HfO2, Sc migration by the vacancy mechanism, monoclinic, on Hf's site, paired with a vacancy of Hf, charge -5; HSE06 (remark: The guest and the vacancy have formal charges of one sign, so they may repel, and be kept together only by the definition; this method missed its lab check); migration barrier (along [0 0 1]): 2.42 eV
IrSbP (P2₁/c, No. 14), iridium vacancy; r2SCAN with HSE06 band edges (remark: further charges may be stable); unpaired electrons (charge 0): 1; unpaired electrons (charge -2): 1
h-BN, interstitial hydrogen adjacent to beryllium on the boron site; HSE06; binding energy (positive if they attract) (Be_B(-1) + H_i(+1) → Be_B–H_i(0)): 1.85 eV; binding energy (positive if they attract) (Be_B(-1) + H_i(-1) → Be_B–H_i(-2)): -0.51 eV
diamond-cubic Ge, substitutional lead, defect formation energy minimized over growth conditions; r2SCAN with HSE06 band edges; formation energy with Fermi level in mid gap: 0.93 eV
ZnZrNb₂O₈ (P2, No. 3), nitrogen on the oxygen site, 2e Wyckoff site, (x, y, z) = (0.28, 0.8, 0.81); r2SCAN with HSE06 band edges (remark: further charges may be stable); transition level above valence band (+3/+1): 1.80 eV; transition level below conduction band (+3/+1): 3.06 eV; transition level above valence band (+1/0): 1.90 eV; transition level below conduction band (+1/0): 2.96 eV; transition level above valence band (0/-1): 2.06 eV; transition level below conduction band (0/-1): 2.80 eV
Y3Cu2 (Cmmm), (010) surface, ending in half a plane of Y over Y and Cu; r2SCAN; tensile surface stress averaged over directions: 1.1 N/m
AgBi₃O₂(PO₄)₂ (P1, No. 1), lead on the bismuth site, 1a site (0.18, 0.59, 0.07), in equilibrium with the host's decomposition products; r2SCAN with HSE06 band edges (remark: further charges may be stable); formation energy with Fermi level in mid gap: 0.41 eV
HgCd₃S₄ (P4̄3m, No. 215), sulfur self-interstitial; r2SCAN+rVV10 with HSE06 band edges; transition level above valence band (+2/+1): 0.23 eV; transition level below conduction band (+2/+1): 1.43 eV; transition level above valence band (+1/0): 0.60 eV; transition level below conduction band (+1/0): 1.06 eV
La₂Mn₃Cu₉P₇(101̄0) surface (P6̄, No. 174), outermost layer MnP, subsurface Mn; r2SCAN; work function: 3.97 eV
CaY₂O₄ (Fd3̄m, No. 227), neutral yttrium vacancy, Y-rich conditions; r2SCAN; unrelaxed formation energy: 15.25 eV; change of net moment: 1 μB
InSiTe₃ (P3̄1m, No. 162), pair of In_Si and Si_In antisite defects, charge: 0; r2SCAN+rVV10; energy to exchange two nearby atoms: 1.92 eV
Na₂Ga₂GeO₆ (C2/m, No. 12), sodium-on-gallium antisite defect, defect formation energy minimized over growth conditions; r2SCAN with HSE06 band edges (remark: further charges may be stable); formation energy with Fermi level at valence band top (charge -1): 5.09 eV; formation energy with Fermi level at valence band top (charge -2): 7.47 eV
SrCoGa₄(101) surface (Pmma, No. 51), outermost layer Ga, subsurface Sr and, on the other side, outermost layer Sr, subsurface Ga; r2SCAN; mean surface energy: 1.14 J/m²; mean tensile surface stress averaged over directions: 0.7 N/m
BaAs2O6 (C2/c), As vacancy, site 4e at 0 0.69 0.25; r2SCAN with HSE06 band edges; transition level above valence band (-4/-5): 3.43 eV; transition level below conduction band (-4/-5): 1.57 eV
MgMnGa₂O₆(101̄7) surface (R3, No. 146), outermost layer O, subsurface Mg (out of MgGa), O and Mn, from the bulk band edges; HSE06; ionization potential: 8.11 eV
Cs₂Ac₂ZrSe₆ (C2/m, No. 12), actinium-on-zirconium antisite defect; DD-RSH-CAM; transition level above valence band (+1/-1): 0.49 eV; transition level below conduction band (+1/-1): 2.88 eV